Calculated properties

phonons at Γ and the response to a field (r2SCAN+D4) run on I-aurous bromide (I4₁/amd, No. 141), temperature: 300, carriers: electrons, doping: 19 finished: static relative permittivity supplied to AMSET = 5.4, effective polar optical phonon energy ħω_po = 12 meV
phonons at Γ and the response to a field (r2SCAN) run on In₂CuLiS₄ (I4̄, No. 82) finished: static relative permittivity supplied to AMSET = 9.1, effective polar optical phonon energy ħω_po = 36 meV